| Crystal | Symmetry | Case | Theory | Remark | Result |
|---|---|---|---|---|---|
| clean p(2×2)-reconstructed Si(100) surface with asymmetric dimers | - | band of the umbrella of CH3 bonded to C (mixed with the wag of CH2 bonded to C and N; 5 modes per cell) at the reacting site after the step Hf(NEtMe)4 → Hf(NEtMe)3* + NEtMe*, 1.2 nm² per periodic cell | rev-vdW-DF2 | not checked against measurements; the product may have lower forms | infrared intensity (per cell, field normal to the surface) 12 km/mol |
| adsorbed atomic F layer on the Rh(100) face | - | 5.2 fluorine atoms per square nanometer | RPBE on rescaled rev-vdW-DF2 geometries | the same calculation in rev-vdW-DF2 missed its lab check on pure metals | mean adsorption energy per F atom (F taken from gaseous HF minus ½ H2, negative if exothermic) 0.10 eV |
| amorphous Ga-Zn oxide (Ga:Zn = 1:5) | - | O atom (bonded to 4 Zn at 1.95 to 2.01 Å), defect-free, quenched sample 3 | LAK on r2SCAN geometries | such values missed their lab check; a learned potential made the glass | quadrupole coupling C_Q of ¹⁷O -2.48 MHz |
| amorphous InGaZnO$_{4}$ cooled from the melt at 3 K/ps | - | O atom (neighbours In at 2.06 Å (which has 5 O), Zn at 2.07 Å (5 O), In at 2.19 Å (6 O), In at 2.55 Å (6 O)), defect-free quenched configuration #6 | r2SCAN | not checked against measurements; a learned potential made the glass | initial-state O 1s binding-energy shift (relative to its element's mean in the defect-free film) -0.42 eV |
| SiO$_{2}$ | P4$_{1}$2$_{1}$2 | low-cristobalite structure, sheared along [010] on the (001) plane, other five stress components relaxed | r2SCAN | - | lowest phonon frequency (of the zone-centre optical modes, negative if imaginary, at 6.1% shear strain) 1.23 THz |
| an extra Ga atom in silicon-rich hydrogenated amorphous silicon nitride (SiN:H) with 13% H | - | charge 0, mean over cells' lowest sites | DD-PBE0 on r2SCAN geometries | not checked against measurements; the glass is a bond-switching model | solution energy (against a free Ga atom) -0.73 eV |
| amorphous 3:2:1 indium-gallium-zinc oxide | - | O atom (bonded to 1 In, 1 Ga and 1 Zn at 1.84 to 2.06 Å), defect-free quenched configuration #8 | LAK on r2SCAN geometries | such values missed their lab check; a learned potential made the glass | quadrupole coupling C_Q of ¹⁷O -3.02 MHz |
| the reaction Al(C2H5)Cl* → AlCl* + C2H5* on Al-terminated NiAl(100) | - | - | rev-vdW-DF2 | - | Al-C distance in the transition state (breaking bond) 3.03 Å; magnitude of the transition state's imaginary frequency (rigid slab) 37 cm-1; net Bader charge on the adsorbate in the transition state -1.11 e; zero-point correction to the forward barrier -0.03 eV |
| NbCl$_{5}$/NbSi$_{2}$(10$\bar{1}$2) (Si termination, N(CH$_{3}$)$_{2}$ precoverage 3.3 nm⁻²) | - | slab cell with a surface area of 1.53 nm² | optB88-vdW//rev-vdW-DF2 | the same calculation in rev-vdW-DF2 missed its lab check on clean surfaces; the layer rearranges into a higher form than its reference, and a lower one may exist; it may split as it lands; the search may have missed a lower arrangement of the layer | change in adsorption energy from the clean surface (positive if weaker) 0.92 eV |
| TiSi$_{2}$ | Cmcm | Ni on the Si site, most favorable crystallographically distinct site, rich conditions limited only by the pure elements or spontaneous vacancies, no other intermetallics or compounds included | RPBE on r2SCAN geometries | not checked against measurements | solution energy (Ti-rich, Ni from bulk Ni) -1.31 eV; solution energy (Si-rich, Ni from bulk Ni) -0.62 eV |
| unmodified gold (111) | - | ordered monolayer of the amine C4H11N (R-NH2 → RNH2*, R = butyl), packing density 3.92 molecules/nm², 2 per supercell | rev-vdW-DF2 | without the herringbone reconstruction; not every molecule is bonded to the surface | number of gauche bonds in the tails 0 per cell; mean number of bonds to the surface 0.5 per molecule; bond length from the molecule's N to the surface's Au 2.34 Å |
| a-InZnO (In:Zn = 5:1) | - | O atom (bonded to 3 In and 1 Zn; 2.88 Å from the defect) at interstitial H (charge -1; as H on metal; nearest metals Zn at 1.7 Å, In at 2.0 Å, Zn at 2.5 Å, Zn at 3.2 Å and In at 3.3 Å) | HSE06 on r2SCAN geometries | such values missed their lab check; a learned potential made the glass; usually not the lowest form at this charge | quadrupole coupling C_Q of ¹⁷O 2.36 MHz |
| amorphous 2:3:1 indium-gallium-zinc oxide | - | O atom (bonded to 2 In and 1 Ga; 3.71 Å from the defect) at interstitial H (charge +1; as a hydroxyl; nearest metals Ga at 2.4 Å, In at 2.5 Å, Ga at 2.5 Å, Ga at 2.8 Å and Ga at 3.0 Å) | r2SCAN | such values missed their lab check; a learned potential made the glass; includes a lasting rearrangement of the glass | quadrupole coupling C_Q of ¹⁷O 6.12 MHz; field-gradient asymmetry η 0.59 |
| fluorinated monoclinic HfO2(001), with 7.6 bridging F per nm², then modified (added HF: 5.7 per nm²) | - | recoil ejection of H2O from the surface, one run with H$_{2}$O recoiling as a unit at an initial 1.552 eV along the outward normal, bound to the surface by 1 O–Hf bond, its O starting 0.31 Å below the uppermost atom, 1.06 nm² supercell at 0 K | r2SCAN molecular dynamics | may be off, as the trajectory didn't conserve energy well | magnetic moment within the H2O's atomic spheres (at 13.3 fs) 0.00 μB; magnetic moment within the H2O's atomic spheres (at 29.8 fs) 0.00 μB; magnetic moment within the H2O's atomic spheres (at 50.8 fs) 0.00 μB; magnetic moment within the H2O's atomic spheres (at 73.3 fs) 0.00 μB; magnetic moment within the H2O's atomic spheres (at 100.3 fs) 0.00 μB; magnetic moment within the H2O's atomic spheres (at 130.3 fs) 0.00 μB |
| Fe(110) surface with an adatom | - | reaction FeCl2(py)* → FeCl2(py)(g) (py = pyridine) at the added Fe atom (originally bonded to 4 Fe), 1.44 nm² slab cell | RPBE//r2SCAN+rVV10 | not checked against measurements; a state may be metastable | desorption energy of the etch product 2.23 eV |
| amorphous 1:3:2 indium-gallium-zinc oxide | - | Ga atom (bonded to 4 O; 3.78 Å from the defect) at interstitial H (charge +1; as a hydroxyl; nearest metals Ga at 2.4 Å, Zn at 2.6 Å, Ga at 2.7 Å, Ga at 2.9 Å and Zn at 3.0 Å) | r2SCAN | such values missed their lab check; a learned potential made the glass | quadrupole coupling C_Q of ⁷¹Ga 15.5 MHz; field-gradient asymmetry η 0.63 |
| the reaction Al(C2H5)I* → Al(C2H5)* + I* on Al/Cu-terminated η2-CuAl(001) (axes b < c < a) | - | - | harmonic transition-state theory on RPBE//rev-vdW-DF2 | the saddle has no imaginary mode on a rigid slab | log10 of the forward rate constant in s⁻¹ (200 °C) 9.9; log10 of the forward rate constant in s⁻¹ (300 °C) 10.3; log10 of the forward rate constant in s⁻¹ (400 °C) 10.6; log10 of the backward rate constant in s⁻¹ (300 °C, per site at unit coverages) 8.9 |
| BN | F-43m | N on B's site, net spin 1 μB at charge -1 and 0 μB at charge -2, in a metastable form at charge -2 | r2SCAN + one-dimensional multiphonon theory with HSE06 coupling | depends on where the coupling is taken; such values missed their lab check badly, and real capture can be far faster | direct multiphonon capture cross-section at 300 K (electron capture at charge -1) 4.2e-20 cm² |
| oxidation of the Si-Si bond of SiH$_{2}$-Si by H$_{2}$O$_{2}$ with HCl in water, on an edge of a ten-atom silicon cage capped with H as on a (100) face (cluster model) | - | concerted oxidation pathway, 3 extra explicit waters, 1 mol L⁻¹ pre-associated etchant | ωB97M-V/SMD//B3LYP-D4 | this method missed its lab check | Gibbs energy barrier at 25 °C (largest rise from the reactants or any minimum reached first) 130.4 kJ/mol; log10 of the Eyring rate per bond in s⁻¹ (25 °C, 1 mol/L of preassociated etchant) -10.0 |
| W(110) (clean surface) | - | surface W atom (bonded to H and 10 W, and to I of the adsorbate; 0.1 Å above the adsorbate-free surface's top heavy atom) beside reacted HI (split into I (on W) and H (on W)), surface coverage 0.88 nm⁻² | r2SCAN ΔSCF on r2SCAN+rVV10 geometries | its lab check passed, but had no case like this; other products may be lower | core-level W 4f7/2 binding energy (from the Fermi level, calibrated to one measured line) 31.35 eV; core-level W 4f7/2 binding-energy shift (relative to the substrate's own line) -0.04 eV; initial-state part of the W 4f7/2 shift (relative to the substrate's own line) 0.14 eV; final-state (screening) part of the W 4f7/2 shift (relative to the substrate's own line) -0.18 eV |
| ZnTe | F-43m | Al on Zn's site next to P on Te's site, charge 0, C3v symmetry, local vibrational mode: the highest of 6 found about its light atoms, shared by the defect's Al and P | r2SCAN | the defect has a further local mode, which wasn't calculated; further local modes may be missing | share of the mode's kinetic energy (on the defect's Al) 0.52; share of the mode's kinetic energy (on the defect's P) 0.47; angle of the motion from a ⟨111⟩ direction (for the defect's Al) 0 degrees |
| amorphous Ga-Zn oxide (Ga:Zn = 5:1) | - | O atom (bonded to 3 Ga at 1.82 to 2.00 Å), defect-free, quenched sample 3 | r2SCAN with semicore states | such values missed their lab check; a learned potential made the glass | quadrupole coupling C_Q of ¹⁷O 3.57 MHz |
| MoN | Pnma | Na on the Mo site, chemical potentials bounded by the elemental phases or spontaneous vacancy formation, competing compounds not considered | PBEsol on r2SCAN geometries | not checked against measurements; the perfect host can distort, which makes this less sure | solution energy (Mo-rich, Na from bulk Na) 1.02 eV; solution energy (N-rich, Na from bulk Na) -0.05 eV |
| clean bixbyite Y$_{2}$O$_{3}$(111) surface | - | surface Y atom (bonded to 5 O, and to 2 O of the adsorbate; 1.1 Å below the adsorbate-free surface's top heavy atom) beside reacted acetylacetone (enol) (split into C5H7O2 (on Y) and H (on O)), surface coverage 0.52 nm⁻² | PBEsol ΔSCF on r2SCAN+rVV10 geometries | its lab check passed, but had no case like this; its calibration, in a metal, may not carry over; other products may be lower; less sure for a transition metal in a compound | core-level Y 3d5/2 binding energy (from the vacuum level of the adsorbate-free surface, calibrated to one measured line) 160.99 eV |
| Nb on W's site beside P on S's site in free-standing monolayer 2H-WS$_{2}$ | - | - | r2SCAN+rVV10 | not checked against measurements | formation energy when neutral (from bcc Nb, black P, bcc W and α-S) 1.52 eV |
| F/a-Al$_{2}$O$_{3}$ at 7.2 F atoms nm⁻² | - | Cl atom (bonded to Si; one of 2 alike) of intact adsorbed SiHCl3, surface coverage 0.90 nm⁻² | r2SCAN+rVV10 | one small patch, and a learned potential made the glass; the surface is metastable, as it has a lower form; at best metastable, as a reacted form is lower | bond length Cl-Si 2.01 Å; height above the adsorbate-free surface's top heavy atom 0.7 Å |
| W_Ga-H complex near the a-SiO$_{2}$/a-InGaZnO$_{4}$ interface | - | distance from interface 1 into the amorphous InGaZnO$_{4}$: 0.3 Å | r2SCAN | one site in one model; the passivant doesn't stay bonded at the defect; an unsure charge correction; its depth differs with its charge; not checked against measurements | binding energy (positive if bound) relative to a free H atom (Fermi level at the VBM of amorphous InGaZnO4) 4.64 eV; binding energy (positive if bound) relative to a free H atom (Fermi level at mid-gap of amorphous InGaZnO4) 3.89 eV |
| Ca/W co-substituted Pca2₁ ZrO$_{2}$ (Ca on 6.25% of cation sites, W on 6.25% of cation sites) | - | stress-free boundary conditions, one quasirandom Zr$_{28}$Ca$_{2}$W$_{2}$O$_{64}$ simulation cell, whole-cell polarization switching that swaps polar and spacer layers | LDA | not checked against measurements | switching barrier 29.5 meV per formula unit; energy of the reversed state relative to the start, with the dopants left in place -2.8 meV per formula unit; spontaneous polarization (half the charge switched along c) 56.1 μC/cm² |
| pristine (110) facet of GaP | - | reaction Be (adatom) + Ga (top layer) → Be (top layer) + Ga (adatom) (incorporation of an adatom), A$_{cell}$ = 1.25 nm² | r2SCAN+rVV10 | not checked against measurements | incorporation energy (negative if favourable) -1.29 eV |
| ordered GeSe$_{0.75}$S$_{0.25}$ | P$\bar{1}$ | vanadium on the Ge site, ordered alloy, host site 2i (neighbors: 1 × S, 2 × Se, ⟨d⟩ = 2.53 Å) | HSE06 | - | distance from the V atom to its nearest neighbour, S (charge 0) 2.48 Å; displacement of the V atom from the lattice site (charge 0) 0.71 Å |
| ZrSiO$_{4}$ (amorphous) | - | reaction Zr-O + NH3 → Zr-NH2 + H-O of one molecule with one Zr-O bond, at one Zr–O–Zr bridge of 116° chosen for a low-energy transition state and product, scissile bond 1.93 Å, 7 O around the attacked Zr, 2 Zr around the leaving O | PBE0-D3(BJ) on r2SCAN+rVV10 geometries | a learned potential made the glass; the attacked bond doesn't fully break | calculated gap of the cell at Γ (at the transition state) 6.05 eV; calculated gap of the cell at Γ (in the product) 6.01 eV |
| the reaction SiCl4* → SiCl3* + Cl* on Si-terminated tetragonal WSi2(112) precovered with 4.8 Cl per nm² | - | 1.24 nm² cell | harmonic transition-state theory on optB88-vdW//rev-vdW-DF2 | the same calculation in rev-vdW-DF2 missed its lab check on clean surfaces' barriers; the surface itself rearranges; the layer rearranges into a higher form than its reference, and a lower one may exist; the barrier may be too high, as the path starts above the reactants' lowest state | log10 of the backward rate constant in s⁻¹ (300 °C, per site at unit coverages) -3.6 |